Calculated properties

r2SCAN gives a (101) slab of ScHf4Rh5 (P4/mmm, no. 123) (6.3 Å film) a work function of 3.98 eV.
r2SCAN gives a (11-20) slab of Hf3TiAs4 (P3m1, no. 156) (5.6 Å film) a work function of 4.17 eV.
r2SCAN gives a (11-20) slab of Zr2GaC (R3m, no. 160) (8.2 Å film) a work function of 2.75 eV.
MS0 gives a (0001)-oriented slab of Ca2Mg4Zn (about 15 Å thick (on the ordered crystal's own axes), with Li for the outermost Mg) a work function of 3.37 eV.
HSE06 gives a (100) slab of Ru5Pt4 (I4/mmm, no. 139) (8.1 Å film) a work function of 4.63 eV.
HSE06 gives a (010) slab of Hf2PtAu (P2_1/m, no. 11) (8.7 Å film) a work function of 4.17 eV.
r2SCAN predicts that a (110) slab of MoRh3Zn2 (P4/mmm, no. 123) (4.0 Å film) has a work function of 4.72 eV.
HSE06 predicts that a (101) slab of Mg4ZnIn5 (P4/mmm, no. 123) (9.4 Å film) has a work function of 3.87 eV.
LDA gives a (100) slab of B11 TiAu (9.9 Å film) a work function of 4.11 eV.
r2SCAN gives a (100) slab of Y3Pd2 (P4/mbm, no. 127) (3.8 Å film) a work function of 3.13 eV.
EV93 predicts that a neutral Te vacancy (next to 4 Zr) in a sheet of ZrTe3 (32-atom cell) (remark: doubtful) has a work function of 4.39 eV.
PBEsol predicts that a (110) slab of Ir8Co (I4/mmm, no. 139) (11.4 Å film) has a work function of 5.64 eV.
HSE06 predicts that the (100) surface of CaNi4Sb2 (P42/mnm) (7.5 Å film) has a work function of 4.31 eV.
MVS gives a (100) slab of SrRuIrSi2 (I-4m2, no. 119) (8.3 Å film) a work function of 3.96 eV.
r2SCAN gives a (11-20)-oriented slab of YIr2O6 (about 10 Å thick (on the ordered crystal's own axes), with N for the outermost O) a work function of 5.89 eV.
r2SCAN gives a (0001) slab of VRh3 (P6_3/mmc, no. 194) (10.7 Å film) a work function of 5.01 eV.
PBEsol gives a (010) slab of PdNiTe (Pnma, no. 62) (9.4 Å film) a work function of 4.69 eV.
HSE06 gives a (100) slab of Fe5Co3 (I4/mmm, no. 139) (5.9 Å film) (remark: doubtful) a work function of 4.70 eV.
HSE06 gives a (010) slab of Rh6NiAl5 (Cmmm, no. 65) (18.8 Å film) (remark: doubtful) a work function of 4.76 eV.
vdW-DF-cx predicts that the (11-20) surface of LiBaBi (P63/mmc) (7.5 Å film) has a work function of 2.89 eV.
HSE12s gives a (100) slab of Sc4TiO4Se4 (C2/m, no. 12) (6.6 Å film) a work function of 3.73 eV.
PBEsol gives a (110)-oriented slab of MgAg2Cu (about 11 Å thick, with Au for the outermost Ag) a work function of 4.37 eV.
PBEsol gives a (100)-oriented slab of Sc6CN2 (about 14 Å thick (on the ordered crystal's own axes), with Al for the outermost Sc) a work function of 4.10 eV.
LDA gives a (0001)-oriented slab of Hf2Se (about 12 Å thick, with Ti for the outermost Hf) a work function of 4.15 eV.